Compound	Space group	Functional	Remark	Result
LaTiN₂	R-3m, #166	HSE06 hybrid DFT	-	cell volume per atom 12.7 Å3/atom
V5Ge	Cmmm	revTPSS	-	density of states N(E) averaged over approximately EF ± 0.4 eV 1.000 states/eV per atom
Rh2IrAl3	P4/mmm	r2SCAN meta-GGA	-	ΔHf -1.13 eV per atom
Lu₂AlGaW₂O₁₂	P-3, #147	DFT-LDA	doubtful: it includes the strain energy of another functional's geometry	ΔHf -2.91 eV per atom
NaAgF₂	P2₁/m, #11	optB86b-vdW	doubtful: it includes the strain energy of another functional's geometry	ΔHf -1.93 eV per atom
SrMgCdH6	P312	GGA-PBEsol	-	reciprocal of the direction-averaged inverse hole effective mass 0.591 m_0; polycrystalline shear modulus in the Voigt-Reuss-Hill approximation 16.91 GPa; aggregate Young's modulus Y (VRH) 44.19 GPa; Γ-point frequency of the computational cell's topmost phonon branch 1305 cm-1; ν_VRH 0.306; vL (polycrystal) 4.340 km/s
MgCdGe₂P₃As	P1, #1	SevenNet-l3i5+D3(BJ) (machine-learned potential)	-	cell volume per atom 22.7 Å3/atom
ZrRh₂Li	P4/mmm, #123	PET-OMat-S (machine-learned potential)	-	cell volume per atom 15.3 Å3/atom